DFT results

crystal, space group, system, theory, independent-particle refractive index in the long-wavelength limit, Δn(ω→0) in the IPA, expt.
BaSeO4, Pnma, "gap: HSE06, wavelength: 589, thickness: 500", "r²SCAN+rVV10 with independent particles and HSE06's gap, at long wavelengths", 1.75, 0.035, -
CdInAlO4, Cmcm, "gap: HSE06, wavelength: 589, thickness: 500", "r²SCAN with independent particles and HSE06's gap, at long wavelengths", 1.89, 0.053, -
CaFe3Ti4O12, Im-3, "gap: HSE06, wavelength: 589, thickness: 500", "r²SCAN+U with independent particles and HSE06's gap, at long wavelengths", 2.43, 0.000, -
SrCu2GeS4, P3221, "gap: HSE06, wavelength: 589, thickness: 500", "r²SCAN with independent particles and HSE06's gap, at long wavelengths", 2.48, 0.001, -
pyrite-type CdSe₂, "Pa3̄, cubic", "gap: HSE06, wavelength: 589, thickness: 500", "r²SCAN+rVV10 with independent particles and HSE06's gap, at long wavelengths", 2.90, 0.000, -
TlBC₄N₄, "I4₁/a, tetragonal", "gap: G0W0, wavelength: 589, thickness: 500", "r²SCAN+rVV10 with independent particles and G0W0's gap, at long wavelengths", 1.65, 0.020, -
La₂FeGaO₆, "P2₁/c, monoclinic", "gap: HSE06, wavelength: 589, thickness: 500", "r²SCAN+U with independent particles and HSE06's gap, at long wavelengths", 2.14, 0.030, -
chalcopyrite AgInS2, I-42d, "gap: HSE06, wavelength: 589, thickness: 500", "r²SCAN with independent particles and HSE06's gap, at long wavelengths", 2.47, 0.024, refractive index 2.5 (chalcopyrite)
double perovskite Ba2MnWO6, Fm-3m, "gap: HSE06, wavelength: 589, thickness: 500", "r²SCAN+U with independent particles and HSE06's gap, at long wavelengths", 2.13, 0.000, -
Cu₁₆InAl₁₅Se₂₄S₈, "P1, triclinic", "gap: own, wavelength: 589, thickness: 500", "r²SCAN with independent particles and B3LYP's gap, at long wavelengths", 2.42, 0.033, -
BaSr₂O₃, "P3̄m1, trigonal", "gap: HSE06, wavelength: 589, thickness: 500", "r²SCAN with independent particles and HSE06's gap, at long wavelengths", 1.87, 0.001, -
Ga₇SbSe₂₀, "Cm, monoclinic", "gap: HSE06, wavelength: 589, thickness: 500", "r²SCAN with independent particles and HSE06's gap, at long wavelengths", 3.27, 0.788, -
Ag₃AsSe₄, "Pmn2₁, orthorhombic", "gap: HSE06, wavelength: 589, thickness: 500", "r²SCAN with independent particles and HSE06's gap, at long wavelengths", 3.09, 0.077, -
inverse spinel Zn₂SnO₄, "Imma, orthorhombic", "gap: HSE06, wavelength: 589, thickness: 500", "r²SCAN with independent particles and HSE06's gap, at long wavelengths", 1.93, 0.036, Zn2SnO4 (Fd-3m): refractive index 2
CsCuO, "Cmcm, orthorhombic", "gap: HSE06, wavelength: 589, thickness: 500", "r²SCAN with independent particles and HSE06's gap, at long wavelengths", 1.87, 0.235, -
Ba2PtO3, Imm2, "gap: HSE06, wavelength: 589, thickness: 500", "r²SCAN with independent particles and HSE06's gap, at long wavelengths", 2.28, 0.190, -
alpha-MnB₂O₄, -, "gap: HSE06, wavelength: 589, thickness: 500", "r²SCAN+U with independent particles and HSE06's gap, at long wavelengths", 1.76, 0.021, -
MgZnO₂, "P3m1, trigonal", "gap: HSE06, wavelength: 589, thickness: 500", "r²SCAN with independent particles and HSE06's gap, at long wavelengths", 1.77, 0.001, -
MgSb₂O₆, "P4₂/mnm, tetragonal", "gap: HSE06, wavelength: 589, thickness: 500", "r²SCAN with independent particles and HSE06's gap, at long wavelengths", 1.88, 0.079, "refractive index 1.885 (bystromite, at 589 nm)"
NaMnVO4, Pnma, "gap: HSE06, wavelength: 589, thickness: 500", "r²SCAN+U with independent particles and HSE06's gap, at long wavelengths", 2.04, 0.057, -
Hf₂(CN₂)N₂, "P3̄m1, trigonal", "gap: HSE06, wavelength: 589, thickness: 500", "r²SCAN with independent particles and HSE06's gap, at long wavelengths", 2.39, 0.343, -
Hf₂TiO₆, "Pbcn, orthorhombic", "gap: HSE06, wavelength: 589, thickness: 500", "r²SCAN with independent particles and HSE06's gap, at long wavelengths", 2.13, 0.079, -
CdBeS₂, "Pna2₁, orthorhombic", "gap: HSE06, wavelength: 589, thickness: 500", "r²SCAN with independent particles and HSE06's gap, at long wavelengths", 2.29, 0.049, -
Zr₃TiMo₈O₃₂, "C2, monoclinic", "gap: own, wavelength: 589, thickness: 500", "r²SCAN with independent particles and r²SCANh's gap, at long wavelengths", 2.25, 0.185, -